Calculated properties

* zinc-blende GeSi (space group F-43m), Nb on Si's site: r2SCAN distance from the Nb atom to its nearest neighbour, Ge (charge +1) 2.49 Å, displacement of the Nb atom from the lattice site (charge +1) 0.95 Å, distance from the Nb atom to its nearest neighbour, Ge (charge 0) 2.49 Å, displacement of the Nb atom from the lattice site (charge 0) 0.65 Å, distance from the Nb atom to its nearest neighbour, Ge (charge -1) 2.50 Å, displacement of the Nb atom from the lattice site (charge -1) 0.12 Å